CsCaBr<sub>2</sub>Cl (Cmmm) | optB88-vdW (remark: doubtful: it includes the strain energy of another functional's geometry) | ΔE<sub>f</sub> -2.44 eV/atom
ordered GaTe<sub>0.5</sub>S<sub>0.5</sub> (C2/m) | r2SCAN+D3(BJ) | ΔE<sub>f</sub> -0.58 eV/atom
Zr<sub>5</sub>MoN<sub>6</sub> (P-6m2) | r2SCAN meta-GGA | ΔE<sub>f</sub> -1.57 eV/atom
alpha-Ti<sub>3</sub>C<sub>2</sub>Si | r2SCAN meta-GGA | ΔE<sub>f</sub> -0.97 eV/atom
Ag<sub>2</sub>HgSnS<sub>2</sub>Te<sub>2</sub> (Fmm2) | MACE-MPA-0+D3(BJ) (machine-learned potential) | ΔE<sub>f</sub> -0.16 eV/atom
AgGaGeSe<sub>4</sub> (I-4) | WC | ΔE<sub>f</sub> -0.35 eV/atom
BaPtO3 (#63) | r2SCAN meta-GGA | ΔE<sub>f</sub> -1.61 eV/atom
Cd<sub>5</sub>ZnSe<sub>3</sub>Te<sub>3</sub> (P3m1) | HSE06 hybrid DFT (remark: doubtful: it includes the strain energy of another functional's geometry) | ΔE<sub>f</sub> -0.66 eV/atom
Cs<sub>2</sub>NaTa<sub>3</sub>O<sub>9</sub> (P-3m1) | DFT (PBEsol) | ΔE<sub>f</sub> -2.54 eV/atom
Sc<sub>6</sub>AsP<sub>2</sub>S<sub>3</sub> (C2/m) | r2SCAN meta-GGA | ΔE<sub>f</sub> -1.96 eV/atom
TaMo<sub>2</sub>CrO<sub>6</sub> (R3) | vdW-DF-cx (remark: doubtful: it includes the strain energy of another functional's geometry) | ΔE<sub>f</sub> -1.96 eV/atom
K4Na2PSb (P-6m2) | RPA@r2SCAN | ΔE<sub>f</sub> -0.47 eV/atom
Au<sub>3</sub>Cd<sub>2</sub> (I4/mmm) | r2SCAN+SOC (remark: doubtful: it includes the strain energy of another functional's geometry) | ΔE<sub>f</sub> -0.16 eV/atom
CdZn3Te3Se (Pmm2) | r2SCAN meta-GGA | ΔE<sub>f</sub> -0.60 eV/atom
PtRuAl<sub>2</sub> (Fm-3m) | RPA@r2SCAN | ΔE<sub>f</sub> -0.92 eV/atom
Rb<sub>3</sub>Tl<sub>2</sub>InO<sub>6</sub> (C2/m) | r2SCAN+D3(BJ)-ATM | ΔE<sub>f</sub> -1.37 eV/atom
ordered Sn<sub>1.25</sub>Si<sub>0.75</sub>Pb (P3m1) | r2SCAN meta-GGA | ΔE<sub>f</sub> 0.25 eV/atom
MgZnPbSnS<sub>4</sub> (P2/m) | SevenNet-l3i5 (machine-learned potential) | ΔE<sub>f</sub> -0.66 eV/atom
ordered Hf<sub>2</sub>In<sub>0.5</sub>Ga<sub>0.5</sub> (C2/m) | PET-OMat-S (machine-learned potential) | ΔE<sub>f</sub> -0.22 eV/atom
Pb<sub>4</sub>SnS<sub>3</sub>TeSe (Imm2) | HSE06 hybrid DFT | ΔE<sub>f</sub> -0.48 eV/atom
Ba<sub>3</sub>HfTi<sub>2</sub>P<sub>6</sub> (C2/m) | TM | ΔE<sub>f</sub> -1.03 eV/atom
BiGaSb<sub>2</sub>S<sub>6</sub> (R3m) | optB88-vdW (remark: doubtful: it includes the strain energy of another functional's geometry) | ΔE<sub>f</sub> -0.45 eV/atom
Mg<sub>2</sub>HgN<sub>2</sub> (C2/m) | DFT (PBEsol) | ΔE<sub>f</sub> -0.28 eV/atom
ScTiCu (P4/nmm) | PET-OMAD-S (machine-learned potential) | ΔE<sub>f</sub> -0.13 eV/atom